DFT results

* Cu₃Ag₃Sn₄Si₆P₁₂ [R3m]: r2SCAN meta-GGA heat of formation -0.15 eV/atom
* CaInGaO4 [Pnma]: HSE06 hybrid DFT heat of formation -2.14 eV/atom
* AlSb₂O₆ [P4₂/mnm]: r2SCAN meta-GGA heat of formation -1.89 eV/atom
* ordered SnSb₀.₅As₁.₅ [Imm2]: r²SCAN+rVV10 heat of formation -0.04 eV/atom